Calculated properties

[r2SCAN-D4/SMD//B3LYP-D4 with 12 explicit outer waters] the aqueous equilibrium [MoO(OH)3(H2O)] + HSO4⁻ + H⁺ ⇌ [MoO(SO4)(OH)(H2O)3], ligand, in any protonation state: sulfate (remark: not checked against measurements, and ωB97M-V/SMD's mean absolute error on binding constants is 2.5 log units): decadic logarithm of K_eq at 25 °C = 2.8
[RPBE ΔSCF on r2SCAN+rVV10 geometries] bare Co(0001), C atom (in CH3; bonded to 3 H, and to 3 Co of the surface) of the adsorbed product of the step NMe2* → NMe* + CH3* (earlier: NMe2 is adsorbed alone), coverage 1.19 per nm² (remark: not checked against measurements; the product may have lower forms): core-level C 1s binding-energy shift (relative to C bonded to 3 H and N in gaseous HNMe2, after adding the adsorbate-free surface's work function) = -2.66 eV
[HISS] monoclinic Ga2O3, Bi_Ga, Ga site in a shell of 6 O, mean radius 2.00 Å, charge states +1 and 0 with net moments of 1 μB and 0 μB respectively (remark: such values missed their lab check): E_em for electron capture at q = +1 (vertical, if radiative) = 1.59 eV, E_abs for electron photoemission to the conduction band from q = 0 (vertical) = 3.82 eV
[HSE06 on r2SCAN+rVV10 geometries] zinc-blende-type AlN alloyed with In and Gd at cation fractions of 12.5% and 12.5%, respectively, no applied stress, one SQS realization with cell contents Al36In6Gd6N48 (remark: this method missed its lab check; 4f levels left out): calculated bandgap (counting any defect levels) = 3.67 eV
[r2SCAN+rVV10] AlN(10-10) with NH2 and H coadsorbed on all surface Al and N sites, respectively (one per site), reaction N-AlCl2* + NH3 + NH3 → N-AlCl(NH2)* + NH3·HCl (co-reactant's ligand exchange; following N-H* + AlCl3 → N-AlCl2* + HCl; the grafted Al is bonded to one N and two NH2 of the surface), computational cell spanning 0.93 nm^2 (remark: this method missed its lab check on barriers): barrier height ΔE‡ referenced to the adsorbed reactant state = 0.90 eV, transition-state energy relative to the separated reactants = -0.05 eV, reverse barrier from an intermediate = 0.87 eV
[BEEF-vdW on rev-vdW-DF2 geometries] unmodified rhodium (111), ordered monolayer of the carboxylic acid C11H5F17O2 (R-COOH → RCOO* + ½ H2, R = 1H,1H,2H,2H-perfluorodecyl), 2.68 molecules per square nanometre, with 1 in the computational cell (remark: this kind of calculation missed its lab check; such changes were mostly too negative): work-function modification Δϕ due to the coating = -0.68 eV
[r²SCAN] amorphous In-Ga-Zn oxide (In:Ga:Zn = 1:1:2), O atom (bonded to 1 Ga and 2 Zn; 2.89 Å from the defect) at an O vacancy (charge +2; the missing O was bonded to 2 Ga and 1 Zn; nearest metals Zn at 2.6 Å, Ga at 2.9 Å, Ga at 3.0 Å, Zn at 3.1 Å and Zn at 3.2 Å) (remark: not checked against measurements; a learned potential made the glass; includes a lasting rearrangement of the glass; without the cell's charged background, about 0.2 eV higher per unit of positive charge; with the core hole its sign may differ): ΔE_B(O 1s, initial state) with respect to the pristine-film O average = 0.02 eV, initial-state O 1s core-level binding energy shift relative to the same atom in the defect-free structure = 0.17 eV
[r2SCAN with half a core hole] amorphous InGaO_x (In/Ga = 1/1), O atom (neighbours Ga at 1.92 Å (which has 6 O), In at 2.03 Å (4 O), In at 2.20 Å (6 O); 3.03 Å from the defect) at an O vacancy (charge 0; the missing O was bonded to 1 In and 2 Ga; nearest metals In at 1.3 Å, Ga at 1.6 Å, In at 3.5 Å, Ga at 3.5 Å and Ga at 3.5 Å), convolved with a 1 eV broadening function, energies calibrated on the observed peak of ZnO (remark: such values missed their lab check; a learned potential made the glass; includes a lasting rearrangement of the glass): O K-edge XANES onset energy at σ = 0.25 Mb = 530.53 eV, O K-edge XAS intensity-weighted average energy (IWAE, 528–548 eV) = 538.64 eV, O K-edge NEXAFS peak position (1st of 2) = 534.0 eV, position of the 2nd of 2 oxygen K-edge absorption peaks = 540.6 eV
[RPBE on rescaled r2SCAN geometries] additional Cl atom in a-Ru37Ta37N26, ensemble average over cells, strongest binding site half occupied when equilibrated with ideal Cl2 gas (remark: not checked against measurements; a most stable site has a host atom moved to another place, and a lower one may have been missed; a site's energy may be too low, if the glass itself settled; a learned potential made the glass): log₁₀(P_gas/1 bar) at T = 25 °C = 19.2, log₁₀(P_gas/1 bar) at T = 100 °C = 17.2, log₁₀(P_gas/1 bar) at T = 400 °C = 13.5
[r2SCAN+rVV10] Mn_5 cluster adsorbed on a freestanding MoS2 monolayer with a top-side S vacancy concentration of 1/16, most stable structure that is 3D or stands on the surface: r_min(Mn-Mn) within the cluster = 2.41 Å, minimum distance to surface S atoms = 2.27 Å, net Bader charge of the cluster = 1.98 e, total Hirshfeld spin moment of the cluster = 5.5 μB, cluster–support adhesion energy, E_adh (gas-phase cluster fixed in the adsorbed geometry as reference, positive for binding) = 6.00 eV
[rev-vdW-DF2] adsorbed N2H4 → adsorbed NH2NH + adsorbed H on Ru(10-15) bearing 2.4 Me-amd ligands per nm², 1.69 nm² cell, Me-amd: N,N'-dimethylacetamidinate (remark: this method missed its lab check on clean surfaces' barriers; the barrier may be too high, as the path starts above the reactants' lowest state; the clean surface's cell may differ in width): coverage-induced shift of the transition-state energy from its clean-surface value, both relative to the gas phase = 0.73 eV
[r²SCAN] tantalum nitride Ta2N [P-31m, No. 162], S bound to the Ta vacancy, S at Ta vacancy, 5 Ta and 1 N neighbours, host N displaced off lattice sites, vacancy formation included, S2 gas and elemental Ta references (remark: not checked against measurements): solution energy E_sol excluding zero-point energy = 1.69 eV, ZPE-corrected solution energy = 1.74 eV
[HSE06 on r2SCAN geometries] BAs [F-43m], Au on B's site at the As core of the 90° Shockley partial, Burgers vector 1/6⟨112⟩, line along ⟨110⟩, glide plane (111), core structure: glide set, with the double-period reconstruction, one defect per 13.5 Å of line (remark: the same calculation in r2SCAN missed its lab check in Si; the core shifts or is rebuilt, so it depends on the defects' spacing; includes the potential of a charged line, which depends on the cell): segregation energy to the dislocation with E_F at VBM + 0.13 eV, sign chosen so that positive means attraction = 2.14 eV, segregation energy to the dislocation with E_F at VBM + 0.89 eV, sign chosen so that positive means attraction = 3.55 eV
[r2SCAN on HSE06 geometries] zircon (ZrSiO4), N_O–P_Si complex, charge -1, spin 1/2, about C1 symmetry, nucleus: P with 3 O at 1.55 to 1.57 Å and 1 N at 1.56 Å, part of the defect, 3.68 Å from the atom with the most spin (remark: this charge is never the stable one): atomic spin population (Voronoi partitioning) = 0.008 electrons
[optB88-vdW on rev-vdW-DF2 geometries] clean (110) facet of RuO2, ordered monolayer of the amine C12H27N (R-NH2 → RNH2*, R = dodecyl), 5.1 molecules per square nanometre, with 2 in the computational cell (remark: not checked against measurements; r2SCAN+rVV10's magnetism here may be an artefact; noisy by about 0.05 eV): WF of the uncoated surface = 5.75 eV
[r2SCAN+rVV10//rev-vdW-DF2] cyclo-[C(CHC)CCHCHCH] on Al-terminated Ni2Al3(10-11) (remark: the same calculation in rev-vdW-DF2 missed its lab check): ΔE_f [CH4(g)/H2(g) reference] = 8.38 eV
[r2SCAN+rVV10] (111) face of silicon with one OH grafted onto each outermost silicon atom, band of the torsion of OH bonded to Si (2 modes per cell) at the reacting site before the step O-H* + SiMe3(NMe2) → O-SiMe3* + HNMe2, slab model with a cell area of 1.2 nm² (remark: an idealized termination; less sure, as it couples to atoms that were held): lowest harmonic frequency in the band = 329 1/cm, highest harmonic frequency in the band = 336 1/cm
[HSE06 ΔSCF on r2SCAN+rVV10 geometries] F-terminated monoclinic HfO2(001) (7.6 bridging F/nm²), N atom (bonded to 2 C and Si) of intact adsorbed SiMe2(NMe2)2, at a coverage of 0.95/nm² (remark: not checked against measurements; one of several forms of this termination; the surface is metastable, as it has a lower form): change in N 1s binding energy from that of N bonded to one Si and 2 C in bis(dimethylamino)dimethylsilane vapour = 0.48 eV
[a mean-field microkinetic model on RPBE//rev-vdW-DF2 (worse than guessing on published processes)] thermal ALD of Pt on Pt(111) using Pt(CH3)2(COD) followed by O3, doses: 10 Pa for 2 s then 100 Pa for 10 s, with 5 s purges, cod: 1,5-cyclooctadiene (remark: this model missed its lab check; depends on steps whose barriers are unknown; the precursor already loosens a ligand as it lands; the model has no sink for the precursor's carbon, so any that stays limits growth; saturation is unsure, as dense layers rebuild the surface; etching; that may be false, as this functional puts deposition too far uphill; the outcome rests on a by-product's vapour pressure, which is very unsure; etching may be this functional's error): net growth per cycle (GPC) of Pt at 100 °C = -1.2 atoms/nm², net growth per cycle (GPC) of Pt at 200 °C = -21000 atoms/nm², net growth per cycle (GPC) of Pt at 300 °C = -4.6e+06 atoms/nm²
[HSE] zircon-type HfSiO4, F_O–P_Si complex, charge-state-specific ground-state geometry (remark: not checked against measurements): lowest eigenvalue of the elastic dipole tensor in charge state -4, with the Fermi level at the VBM (positive for lattice expansion) = 18.7 eV, middle eigenvalue of the elastic dipole tensor, charge state -4, E_F at the valence band maximum (positive for lattice expansion) = 26.5 eV, maximum eigenvalue of the elastic dipole tensor P_ij for q = -4 and E_F = E_VBM (positive = expansive) = 36.9 eV
[HSE] hexagonal BN, B_N–N_B complex, at the measured lattice, charge -1, spin 1/2, about C1 symmetry, nucleus: N with 3 B at 1.43 to 1.47 Å, 2.6 Å from the atom with the most spin (remark: this charge is never the stable one): PAW-sphere p spin population of the atom = -0.012 electrons
[r²SCAN] amorphous In-Ga-Zn oxide (In:Ga:Zn = 3:1:2), In atom (bonded to 5 O; to 6 O without the defect; 2.63 Å from the defect) at an O vacancy (charge +2; the missing O was bonded to 2 In and 1 Zn; nearest metals Zn at 2.2 Å, In at 2.6 Å, In at 2.6 Å, Zn at 2.9 Å and In at 3.1 Å) (remark: such values missed their lab check, which had only other elements; a learned potential made the glass): C_Q (e²qQ/h) of ¹¹⁵In = -282 MHz, quadrupolar asymmetry = 0.84
[harmonic transition-state theory on optB88-vdW//rev-vdW-DF2] the reaction RuF5* → RuF4* + F* on Ru/Si-terminated CsCl-type RuSi(110) precovered with 10.3 H per nm², 0.97 nm² cell (remark: the same calculation in rev-vdW-DF2 missed its lab check on clean surfaces' barriers; the layer rearranges into a higher form than its reference, and a lower one may exist; it may split as it lands; the barrier may be far too high, as the path may not begin at the reactant's lowest pose; the barrier may be far too high, as the top wasn't joined to the reactant; no saddle, as the path falls straight to the products; may be too fast, as any rise to the separated fragments isn't counted): decadic logarithm of the forward rate coefficient in s⁻¹ at 200 °C = 4.0, decadic logarithm of the forward rate coefficient in s⁻¹ at 300 °C = 5.3, decadic logarithm of the forward rate coefficient in s⁻¹ at 400 °C = 6.2
[r2SCAN+rVV10] Se-for-S substitution in suspended single-layer SnS with puckered (phosphorene-like) structure: favoured charge state q for E_F in the middle of the gap = 0.00 e
[HSE06 ΔSCF on r2SCAN geometries] InGaZnO4 with an amorphous structure, Zn atom (neighbours O at 1.94 and 2.01 Å; H at 1.61 Å; nearest metal Ga at 2.76 Å; 1.61 Å from the defect) at an O vacancy with one H 2.2 Å away (charge -1; as H on metal; the missing O was bonded to 1 Ga and 2 Zn; the metals nearest to the vacant site are Zn at 1.6 Å, Ga at 1.7 Å, Zn at 1.7 Å, Zn at 2.7 Å and Zn at 3.3 Å) (remark: not checked against measurements; a learned potential made the glass; it may ionize in a larger cell; metals trap two of the electrons, and in HSE06 such forms are almost never as stable as charge +1; without the cell's charged background, about 0.2 eV higher per unit of positive charge): E_B(Zn 2p) − ⟨E_B(Zn 2p, defect-free film)⟩ = -0.08 eV
[GGA-PBEsol] interstitial C at the Σ3 (112)[1-10] symmetric tilt grain boundary in fluorite CoSi2, number of solute atoms per unit GB area = 0.96 nm⁻² (remark: not checked against measurements): ΔE_seg, most stable site, referenced to the like site in bulk CoSi2 (negative for binding) = -0.59 eV
[r²SCAN] zinc-blende CdTe [F-43m], vacancy of Cd next to a vacancy of Te, in its lowest form at each charge (remark: not checked against measurements): lowest eigenvalue of the elastic dipole tensor in charge state +2, with the Fermi level at the VBM (positive for lattice expansion) = 3.4 eV, middle eigenvalue of the elastic dipole tensor, charge state +2, E_F at the valence band maximum (positive for lattice expansion) = 6.1 eV, maximum eigenvalue of the elastic dipole tensor P_ij for q = +2 and E_F = E_VBM (positive = expansive) = 9.0 eV
[DD-RSH-CAM] CuAu-ordered Ga0.5Al0.5As [P-4m2, No. 115], Nb_Ga, alloy with an ordered atomic arrangement: d_NN(Nb–As) at q = -1 = 2.53 Å, Δr(Nb) from the lattice site, q = -1 = 0.05 Å
[r²SCAN] Bi at the coincidence heterointerface of Cu(111) on Si-terminated 3C-SiC(111), preferred site, area per solute 0.72 nm², surface cell ratio 13:9, relative rotation 13.9°, residual SiC strain -1.4% / -1.4% (remark: an idealized interface, with no sites tried inside the SiC): nearest Si neighbour distance from the Bi solute = 2.57 Å, nearest Cu neighbour distance from the Bi solute = 2.65 Å, nearest C neighbour distance from the Bi solute = 3.45 Å, Bader charge of the Bi solute = -0.10 e, Hirshfeld-partitioned magnetic moment of solute Bi = 0.00 μB, Voronoi atomic volume of segregated Bi = 14.6 Å^3
[r2SCAN+rVV10] clean GaP (110) facet, neutral Ge atom on Ga's site, 1.25 nm² simulation cell: average Ge–host bond length in the topmost atomic layer = 2.35 Å, d_mean of the Ge–host bonds, Ge in the 2nd atomic layer = 2.35 Å, mean Ge–host bond length d_avg at a site in the third atomic layer = 2.35 Å, average germanium–host bond distance in the fourth atomic layer = 2.35 Å, average bond length between a Ge atom in the sixth atomic layer and its host neighbors = 2.38 Å
[r2SCAN+rVV10 on rescaled r2SCAN geometries] intermetallic TiAl [P4/mmm, No. 123], Br bound to the Al vacancy, Br neighboring 8 Ti and 4 Al, vacancy creation included, reference states: Br2(g) for added Br, elemental aluminum for removed Al (remark: not checked against measurements; run without spin, though r2SCAN would give the crystal moments): solution energy E_sol excluding zero-point energy = 2.10 eV, solution energy including r2SCAN zero-point energy = 2.11 eV
[r2SCAN+rVV10 on r2SCAN geometries] Cl/Cu(111) with 9.1 Cl per nm² added to the bare surface, one impact of a neutral 15 eV Ar atom, incident along the normal, aimed at a point 0.1 Å from the highest atom, which is Cl, on a line that passes 0.11 Å from Cl 1.6 Å above the top and 1.10 Å from Cu 0.4 Å below the top, slab at 0 K, at the moment of the greatest force on the projectile (remark: not checked against measurements; one trajectory, not a mean): PE vs. resting slab + distant projectile = 7.81 eV